- monoclinic NbWGe2Si2 (space group Cm), biaxially strained by +2% in the (001) plane, cell otherwise fixed: revPBE density of states within about 0.2 eV of the Fermi level 0.275 states/eV per atom